Simulation summary

A pair made of a Be-for-Ga substitution and a Fe-for-Ga substitution (BeGa–FeGa) in gallium nitride (charge 0, spin 3, about C1 symmetry, nucleus: Fe with 4 N at 1.96 to 1.98 Å, part of the defect and with the most spin) was studied in PBEsol on HSE06 geometries (remark: transition-metal guests' couplings missed their lab check; a state with opposed spins is lower; not HSE06's ground state; not a gapped ground state in this method; the orbital term is left out, and may be large), where its A_iso(⁵⁷Fe) equals -9.36 MHz and its anisotropic ⁵⁷Fe hyperfine coupling constant b (A∥ = a + 2b) equals -0.06 MHz.